Formula, Case, Theory, Remark, "log10(equilibrium coverage) of the molecularly adsorbed species at 250 °C, as a fraction of sites and with reactions neglected"
amorphous Si3N4 with 4.3×10¹⁴ cm⁻² NH2 and 4.3×10¹⁴ cm⁻² NH, "TiCl4 adsorbed on a full inhibitor layer of acetylacetone (enol) (bound by Hacac + NH2* → C5H7O2* + NH3; 3.4 per nm²), in-plane cell area 1.16 nm², pressure of the gas 10 Pa", transition-state theory on rev-vdW-DF2//r2SCAN+rVV10, not checked against measurements; one patch of a glass that a learned potential made; the slab has a lower form; with estimated vibrations, -5.1
clean TiN(100), "isopropanol adsorbed, in-plane cell area 1.16 nm², pressure of the gas 10 Pa", transition-state theory on rev-vdW-DF2//r2SCAN+rVV10, not checked against measurements; its electronic state is in doubt, -5.4
bare Ru(0001), "RuO4 adsorbed on a full inhibitor layer of acetylacetone (enol) (bound by Hacac → C5H7O2* + ½ H2; 2.5 per nm²), 1.57 nm² cell, gas at 10 Pa", transition-state theory on optB88-vdW//r2SCAN+rVV10, not checked against measurements; its electronic state is in doubt; with estimated vibrations, 0.0
bare W(110) surface, "tetrakis(dimethylamido)hafnium adsorbed on a full inhibitor layer of butanethiol (bound by BuSH → C4H9* + S* + ½ H2; 2.7 per nm²), less one molecule per cell,, in-plane cell area 1.48 nm², pressure of the gas 10 Pa", transition-state theory on rev-vdW-DF2//r2SCAN+rVV10, "not checked against measurements; the inhibitors move aside, over an unknown barrier; with estimated vibrations", -9.6
a-HfO2 with an OH site density of 6.7 sites/nm², "bis(ethylcyclopentadienyl)ruthenium adsorbed on a full inhibitor layer of 3-hexyne (bound by hexyne + H* → C6H11*; 2.5 per nm²), less one molecule per cell,, in-plane cell area 1.19 nm², pressure of the gas 10 Pa", transition-state theory on ωB97M-V//r2SCAN+rVV10, not checked against measurements; crowded by its periodic images; one patch of a glass that a learned potential made; with estimated vibrations, -4.0
bare Mo(110), "trimethylgallium adsorbed on a full inhibitor layer of butanethiol (bound by BuSH → C4H9S* + ½ H2; 5.9 per nm²), 1.54 nm² cell, gas at 10 Pa", transition-state theory on r2SCAN+rVV10, not checked against measurements; with estimated vibrations, -8.9
bare Cu(111), "tetraisopropoxohafnium adsorbed on a full inhibitor layer of aniline (bound by aniline → C6H6N* + ½ H2; 5.4 per nm²), less one molecule per cell,, 1.48 nm² cell, gas at 10 Pa", transition-state theory on r2SCAN+rVV10, not checked against measurements; with estimated vibrations, -8.5
(3 NH2 + 1 NH3) per 4 top Al atoms on AlN(0001), "Hf(NO3)4 adsorbed, in-plane cell area 1.00 nm², pressure of the gas 10 Pa", transition-state theory on HSE06-D3(BJ)//r2SCAN+rVV10, not checked against measurements; the adsorbed molecule has a nearly broken bond; the polar slab has an unscreened field, -9.0
methylated a-SiO2 (SiOCH model) with 2.8 Si-CH3 and 1.4 OH per nm², "acetylacetone (enol) adsorbed, in-plane cell area 1.45 nm², pressure of the gas 10 Pa", transition-state theory on rev-vdW-DF2//r2SCAN+rVV10, not checked against measurements; one patch of a glass that a learned potential made; the slab may have a lower form, -6.6
amorphous TiO2 with 4.1 OH per nm², "H2O adsorbed on a full inhibitor layer of aniline (bound by aniline + OH* → C6H6N* + H2O; 2.7 per nm²), 1.46 nm² cell, gas at 10 Pa", transition-state theory on optB88-vdW//r2SCAN+rVV10, r2SCAN+rVV10 missed its lab check on layers' densities and losses; one patch of a glass that a learned potential made, -5.8
amorphous Al2O3 with 7.2 OH per nm², "Mo(CO)6 adsorbed on a full inhibitor layer of benzenethiol (bound by PhSH + OH* → C6H5S* + H2O; 2.7 per nm²), less one molecule per cell,, 1.11 nm² cell, gas at 10 Pa", transition-state theory on optB88-vdW//r2SCAN+rVV10, not checked against measurements; a better pose may have been missed; one patch of a glass that a learned potential made; the slab has a lower form; with estimated vibrations, -5.9
hydroxylated m-ZrO2(-111) with 4.5 × 10¹⁴ bridging OH/cm², "tricarbonyl(2,3-dimethylbutadiene)ruthenium adsorbed, in-plane cell area 1.33 nm², pressure of the gas 10 Pa", transition-state theory on HSE06-D3(BJ)//r2SCAN+rVV10, not checked against measurements, -4.1
Cl-terminated Si0.5Ge0.5(100)-(2×1) (one Cl per dimer atom), "SiH2Cl2 adsorbed, in-plane cell area 1.22 nm², pressure of the gas 10 Pa", transition-state theory on ωB97M-V//r2SCAN+rVV10, not checked against measurements; one random arrangement of the alloy, -9.5